PET-OMAD-S (machine-learned potential) gives Sn4Li2HfCa (P4/mmm, #123) a lowest Γ-point phonon frequency excluding acoustic modes (imaginary reported as negative) of 56.58 1/cm.
r2SCAN+rVV10 predicts that a nanosheet of ZrHfS4 has an EA of 5.24 eV.
PBEsol gives TiZrN2 (P4/mmm, #123) a volume per atom of 10.7 Å³/atom.
PBEsol predicts that AlIn3Cu4O8 (P2/m, #10) has a volume per atom of 12.7 Å³/atom.
PBEsol gives MnSe2O6 (P2_1/c, #14) (+1.5% uniaxial strain along [001]) an electron effective mass m* of 1.69 m0.
PET-MAD-S 1.6 (machine-learned potential) gives LaCd4Ba (F-43m, #216) (remark: without LO-TO splitting) a highest-frequency Γ mode without LO–TO splitting of 141 1/cm.
PBE+D3(BJ) gives MoReSSe3 (P3m1) (at 1 GPa) a volume change of -1.982 %.
PBEsol gives InSc6N7 (R-3m, #166) (+1.5% biaxial strain in the (0001) plane) a calculated band gap of 0.20 eV.